Calculated properties

| Compound | Symmetry | Case | Functional | Remark | Formation energy [eV atom⁻¹] |
|---|---|---|---|---|---|
| Ba4Pd2Au | R-3m | - | r²SCAN | - | -0.6 |
| Br5IMoTl2 | I4mm | - | LDA | doubtful: it includes the strain energy of another functional's geometry | -1.1 |
| Cu5NiRu2 | P3m1 | - | LDA | doubtful: it includes the strain energy of another functional's geometry | 0.2 |
| Co3Ni2Si5 | C2/m | - | r²SCAN | - | -0.3 |
| AsBe2P3Si2 | P1 | 58% unlike-species pairs, P1 ordering | r2SCAN+rVV10 | doubtful: it includes the strain energy of another functional's geometry | -0.4 |
| AlBZr2 | R-3m | - | PBEsol+SOC | - | -0.4 |
| Co5PdAl6 | Cmmm | - | LAK | doubtful: it includes the strain energy of another functional's geometry | -0.5 |
| Co2MnPt9 | P4/mmm | - | HSE | - | -0.5 |
| Al3S4 | P-43m | - | RPA@r2SCAN | - | -1.1 |
| PSeV | Immm | - | PET-OMat-S (machine-learned potential) | - | -0.6 |
| NbSnAs | P4/nmm | - | GGA-PBEsol | - | -0.2 |
| BiInSb2Te6 | Imm2 | - | PET-OMat-S (machine-learned potential) | - | -0.1 |
| ClH3K2Pd | Amm2 | - | PET-MAD-S 1.6 (machine-learned potential) | - | -0.7 |
| H16O4P2Si6 | P-1 | - | HSE06+D3(BJ) | doubtful: it includes the strain energy of another functional's geometry | -0.5 |
| AuInSe2 | R-3m | - | rev-vdW-DF2 | - | -0.2 |
| CuKTe3U | Cmcm | - | LDA | - | -0.6 |